Calculated properties

When a neutral Vac(Ta) center (site 1 of 3) in Ta5W3 (P4/mmm) (32-atom cell) is calculated with HSE06, the electronic density of states near the Fermi level (within about 0.4 eV) is 0.786 states/eV per atom.

When the (0 0 1) surface of Fe2Ir (Cmcm) (6.0 Å film) is calculated with r2SCAN (remark: not the ground state; doubtful: it includes the strain energy of another functional's geometry), the specific surface energy is 1.3 J m⁻².

We ran PET-MAD-S 1.6 (machine-learned potential) on a neutral Al(Ga) center in Pd4GaAl3 (R3) (32-atom cell, from the pure elements) and found that its formation enthalpy is -0.5 eV.

We ran MACE-MPA-0 (machine-learned potential) on the (001) surface of InNbO4 (P2/c) (5.1 Å film) and found that its specific surface energy is 1.0 J m⁻².